Computed values

| Formula | Space group | Case | Theory | Remark | Result |
|---|---|---|---|---|---|
| NbP (niobium phosphide) | I41md | (110)-oriented surface, 8.3 Å thick film | rev-vdW-DF2 | doubtful: it includes the strain energy of another functional's geometry | surface energy σ 2.45 J/m2 |
| ZrMoSe2Te2 | Pm | atomically thin sheet, 1-layer | rev-vdW-DF2 | - | workfunction 4.99 eV |